compound, case, functional, remark, "Al 2p3/2 binding energy (referenced to the vacuum level of the adsorbate-free surface, calibrated to one measured line) [eV]"
bare (0001) surface of α-Al2O3, "surface Al atom (bonded to 3 O and H; 0.4 Å above the adsorbate-free surface's top heavy atom) beside intact adsorbed SiH3Cl, coverage 0.73 per nm²", r2SCAN ΔSCF on r2SCAN+rVV10 geometries, "its lab check passed, but had no case like this; partly dissociated, with a bond stretched by over 18%; its calibration, in a metal, may not carry over; at best metastable, as a reacted form is lower; a bond of the surface opens", 79.07